Computed values

| compound | symmetry | system | method | remark | transverse orbital magnetoresistance Δρ/ρ (averaged over three axes, with field times mean free path at 100 T nm) [%] | transverse orbital magnetoresistance Δρ/ρ (averaged over three axes, with field times mean free path at 1000 T nm) [%] | longitudinal orbital magnetoresistance Δρ/ρ (averaged over three axes, with field times mean free path at 100 T nm) [%] | longitudinal orbital magnetoresistance Δρ/ρ (averaged over three axes, with field times mean free path at 1000 T nm) [%] |
|---|---|---|---|---|---|---|---|---|
| tetragonal Pt5CdP | P4/mmm | cell and coordinates from the r²SCAN meta-GGA | r2SCAN + Boltzmann transport with a constant mean free path | not checked against measurements | 1.5 | 34 | 0.47 | 13 |
| cubic yttrium hexaboride | Pm-3m | cell and coordinates from the r²SCAN meta-GGA | LAK + Boltzmann transport with a constant mean free path | not checked against measurements | 0.97 | 14 | 1.1 | 14 |
| orthorhombic Mo3NiB3 | Cmcm | r²SCAN geometry, a < b < c setting | PBEsol + Boltzmann transport with a constant mean free path | not checked against measurements | 2.2 | 42 | 0.98 | 18 |
| cubic YPd3S4 | Pm-3n | cell and coordinates from the r²SCAN meta-GGA | LAK + Boltzmann transport with a constant mean free path | not checked against measurements | 2.7 | 67 | 1.4 | 16 |
| Lu5In3 | P63/mcm | r2SCAN structure | PBEsol + Boltzmann transport with a constant mean free path | not checked against measurements; a lower, magnetic state may exist | 4.4 | 100 | 1.8 | 27 |
| Ta6Ga5 | P63/mmc | r2SCAN structure | LAK + Boltzmann transport with a constant mean free path | not checked against measurements | 2.5 | 58 | 1.4 | 23 |
| tetragonal YCuAs2 | P4/nmm | cell and coordinates from the r²SCAN meta-GGA | PBEsol + Boltzmann transport with a constant mean free path | not checked against measurements | 1.6 | 54 | 0.74 | 8.2 |
| SrHgPb | P63mc | r2SCAN structure | r2SCAN with spin–orbit coupling + Boltzmann transport with a constant mean free path | not checked against measurements | 4.5 | 150 | 1.3 | 18 |
| orthorhombic MoPt2 | Immm | r²SCAN geometry, a < b < c setting | HSE06 + Boltzmann transport with a constant mean free path | not checked against measurements; the lattice has imaginary phonons at 295 K in one or more functionals | 0.65 | 25 | 0.38 | 13 |
| orthorhombic Cu7Cd4As | Pnnm | relaxed using the r2SCAN functional, c the shortest axis and b the longest | LAK + Boltzmann transport with a constant mean free path | not checked against measurements | 5.8 | 110 | 2.9 | 38 |
| orthorhombic Li2In | Cmcm | relaxed using the r2SCAN functional, c the shortest axis and b the longest | r2SCAN with spin–orbit coupling + Boltzmann transport with a constant mean free path | not checked against measurements | 1.7 | 37 | 0.37 | 11 |
| monoclinic RhBi2 | P21/c | r2SCAN cell and atomic positions, with c > a > b | r2SCAN with spin–orbit coupling + Boltzmann transport with a constant mean free path | not checked against measurements; its Fermi surface is small, so slight doping could change this greatly | 5.1 | 190 | 1.3 | 17 |